First-principles data

* PdTa2Te2SSe3, sheet: PBEsol (remark: doubtful: it includes the strain energy of another functional's geometry) energy of mixing from PdTa2S3Se3 and PdTa2Te3Se3 as such sheets -8.665 meV/atom